Calculated properties

N(C) in diamond (C) (charge -1) was studied in PBEsol (partly with r2SCAN force constants) + T-matrix (remark: not checked against measurements; from a small supercell, whose images affect the defect strongly), where its lowest resonant phonon-scattering frequency (sharp or broad, from the scattering phase shifts) equals 14 THz.